DFT results

KCuCl₂ (R3̄m) by DFT (LDA) → static dielectric constant κ 3.4
InAl₃As₄ (Pmm2) by DFT-PBEsol (remark: doubtful) → static dielectric constant κ 12.8
cubic SrTiO3 (Pm-3m) by LDA+U → static dielectric constant κ 117.1; vs expt.: static permittivity 300 (cubic)
Ca₂MgSe₃ (Immm) by DFT-r2SCAN → static dielectric constant κ 23.7
KPdO₆Br (P312) by r2SCAN+D3(BJ)-ATM → static dielectric constant κ 8.2
pseudowollastonite-type SrSiO₃, under biaxial strain of +3.6% in the (001) plane, other dimensions fixed by DFT-r2SCAN → static dielectric constant κ 8.7; vs expt.: unstrained SrSiO3 (C2/c): static permittivity 7 (approximate value)
wurtzite BeO (P6₃mc), (101̄0) plane strained biaxially by -1% by DFT (LDA) → static dielectric constant κ 6.7; vs expt.: unstrained BeO (wurtzite, P63mc): static permittivity 6.5 (293 K, at 1 MHz)
Ga3Al2N5 (Imm2) by DFT-r2SCAN → static dielectric constant κ 9.1
Zn2Cd3In2S8 (F222) by DFT-r2SCAN → static dielectric constant κ 9.4
phenacite-type Ge₃N₄, strained +2.4% in shear between [11̄00] and [112̄0] by DFT-PBEsol → static dielectric constant κ 10.2; vs expt.: Ge3N4 (phase not stated): static permittivity 6.5 (film)
ZnHfN₂ (I4̄2d), under biaxial strain of +2.4% in the (001) plane, other dimensions fixed by DFT-r2SCAN → static dielectric constant κ 12.2
Al₂GeTe (I4̄2d), strained +2.25% in shear between [100] and [001] by DFT-r2SCAN → static dielectric constant κ 12.4